Simulation summary

crystal	space group	method	formation enthalpy [eV atom⁻¹]
strontium zirconium titanium oxide Sr₂ZrTiO₆	P4/mmm, no. 123	PBE	-3.20